Calculated properties

reaction Ru(PhEt)(chd)* + O* → Ru(cyclo[C(CHCH3)CHCHCHCHCH])(chd)* + OH* on Ru(0001) precovered with 7.5 O per nm², 1.59 nm² cell, PhEt: ethylbenzene, chd: 1,3-cyclohexadiene / RPBE//rev-vdW-DF2 / reaction barrier referenced to the separately adsorbed reactants 0.56 eV
the reaction cyclo[CH(O)CH2CHCHCHCH]* + O* → cyclo[CH(O)CHCHCHCHCH]* + OH* on Rh(111) / r2SCAN+rVV10//rev-vdW-DF2 (remark: the same calculation in rev-vdW-DF2 missed its lab check; a lower path, on which other bonds change too, may exist; the slab's lower magnetic state isn't used) / reaction barrier referenced to the separately adsorbed reactants 1.38 eV
the reaction NbBr5* + SiH3* → NbBr4* + SiH3Br* on Si-terminated NbSi2(10-12) / RPBE//rev-vdW-DF2 (remark: the surface itself rearranges; the barrier may be too low, as DFT didn't follow the whole path) / reaction barrier referenced to the separately adsorbed reactants 1.11 eV
CH<sub>2</sub>* + O* → CH* + OH* step on the (0001) surface of Co / r2SCAN+rVV10//rev-vdW-DF2 (remark: the same calculation in rev-vdW-DF2 missed its lab check) / reaction barrier referenced to the separately adsorbed reactants 1.06 eV
CH<sub>2</sub>C(C)CH* + O* → CHC(C)CH* + OH* step on the (111) surface of Mo / rev-vdW-DF2 (remark: this method missed its lab check) / reaction barrier referenced to the separately adsorbed reactants 1.57 eV
reaction Ti(CH3CH(CH3)O)3N* + H* → Ti(CH3CH(CH3)O)2N* + CH3CH(CH3)OH* on N/Ti-terminated TiN(100) / optB88-vdW//rev-vdW-DF2 (remark: the same calculation in rev-vdW-DF2 missed its lab check; the saddle is only one stage's, and another may be higher; DFT didn't follow the whole path) / reaction barrier referenced to the separately adsorbed reactants 1.31 eV
Langmuir–Hinshelwood step WO<sub>2</sub>Cl<sub>2</sub>* + BH<sub>2</sub>* → WO<sub>2</sub>Cl* + BH<sub>2</sub>Cl* on W(110) / optB88-vdW//rev-vdW-DF2 (remark: the same calculation in rev-vdW-DF2 missed its lab check; a pose with a barely broken bond is lower; an earlier saddle may be higher) / reaction barrier referenced to the separately adsorbed reactants 0.58 eV
CH<sub>3</sub>C(N)NC(CH<sub>2</sub>)O* + O* → CH<sub>3</sub>C(N)NC(CH)O* + OH* step on the (111) surface of Cu / RPBE//rev-vdW-DF2 / reaction barrier referenced to the separately adsorbed reactants 1.13 eV
elementary step *Al(CH<sub>3</sub>) + *H → *Al + *CH<sub>4</sub> on the Al-terminated (110) surface of Al<sub>3</sub>Ti / optB88-vdW//rev-vdW-DF2 (remark: the same calculation in rev-vdW-DF2 missed its lab check; a lower path, on which other bonds change too, may exist) / reaction barrier referenced to the separately adsorbed reactants 1.88 eV
the reaction Me-amd* + HCOOH* → HMe-amd* + HCOO* on Ni(111), HMe-amd: N,N'-dimethylacetamidine, Me-amd: N,N'-dimethylacetamidinate / r2SCAN+rVV10//rev-vdW-DF2 (remark: the same calculation in rev-vdW-DF2 missed its lab check) / reaction barrier referenced to the separately adsorbed reactants 0.39 eV
conversion of adsorbed Al(C<sub>2</sub>H<sub>5</sub>)<sub>2</sub> and adsorbed Ta(CH<sub>3</sub>)<sub>3</sub>Cl<sub>2</sub> into adsorbed Al(C<sub>2</sub>H<sub>5</sub>)<sub>2</sub>Cl and adsorbed Ta(CH<sub>3</sub>)<sub>3</sub>Cl on Al-terminated Al<sub>3</sub>Ta(110) / rev-vdW-DF2 (remark: this method missed its lab check; an adsorbed state has a lower form, perhaps behind a barrier; a lower minimum lies just before the saddle; the top lies below the separated reactants or products) / reaction barrier referenced to the separately adsorbed reactants -0.78 eV
conversion of adsorbed MoOCl<sub>4</sub> and adsorbed SiH<sub>3</sub> into adsorbed MoOCl<sub>3</sub> and adsorbed SiH<sub>3</sub>Cl on Si-terminated Mo<sub>3</sub>Si(110) / r2SCAN+rVV10//rev-vdW-DF2 (remark: the same calculation in rev-vdW-DF2 missed its lab check; further bonds break past the saddle) / reaction barrier referenced to the separately adsorbed reactants 0.83 eV
reaction between surface-bound IrF<sub>6</sub> and SiCl<sub>3</sub> yielding IrF<sub>5</sub> and SiCl<sub>3</sub>F adsorbates on the Si-terminated (011) face of IrSi (axes chosen so that b < a < c) / rev-vdW-DF2 (remark: this method missed its lab check; only an estimate, as no saddle converged; further bonds break past the saddle) / reaction barrier referenced to the separately adsorbed reactants 0.21 eV
Si<sub>3</sub>H<sub>8</sub>* + Cl* → SiH<sub>3</sub>SiH<sub>2</sub>SiH<sub>2</sub>* + HCl* on the Si-terminated C49-TiSi<sub>2</sub>(021) surface (lattice parameters a < c < b) / optB88-vdW//rev-vdW-DF2 (remark: the same calculation in rev-vdW-DF2 missed its lab check; an adsorbate has partly split) / reaction barrier referenced to the separately adsorbed reactants 1.94 eV
BH<sub>3</sub>* + F* → BH<sub>2</sub>* + HF* step on the (211) surface of Ir / optB88-vdW//rev-vdW-DF2 (remark: the same calculation in rev-vdW-DF2 missed its lab check; an earlier saddle may be higher) / reaction barrier referenced to the separately adsorbed reactants 0.64 eV
the reaction Al(CH3)2Cl* + IrCl(CO)3* → Al(CH3)2Cl2* + Ir(CO)3* on Al/Ir-terminated IrAl(110) / RPBE//rev-vdW-DF2 (remark: only an estimate, as no saddle converged; further bonds break past the saddle) / reaction barrier referenced to the separately adsorbed reactants 1.45 eV